First-principles data

Q: What does optB88-vdW give for PbZn3Se4 [P-43m]?
A: The volume is 28 Å³ per atom.